Crystal, System, Method, Remark, Result
amorphous SiO2 with 4.1 OH per nm², "band of the O-H stretch of weakly hydrogen-bonded OH bonded to Si (one mode per cell) at the reacting site after the step O-H* + Si(nPr)Cl3 → O-Si(nPr)Cl2* + HCl, 1.5 nm² cell", r²SCAN+rVV10, "such values missed their lab check in r2SCAN+rVV10; one small patch, and a learned potential made the glass; the product may have lower forms; rough for a hydrogen-bonded group", anharmonic frequency (Morse estimate) 3460 cm-1
a-InGaZnO4 model prepared by cooling at 270 K/ps, "O atom (bonded to 1 In, 1 Ga and 2 Zn; 2.83 Å from the defect) at an O vacancy holding two H (charge 0; as two H on metals; the missing O was bonded to 2 In and 2 Zn; nearest metals Zn at 1.8 Å, Zn at 2.0 Å, In at 2.2 Å, Ga at 3.4 Å and Ga at 3.5 Å)", DFT-r2SCAN, such values missed their lab check; a learned potential made the glass; includes a lasting rearrangement of the glass, oxygen-17 quadrupolar coupling C_Q 1.14 MHz; η_Q 0.26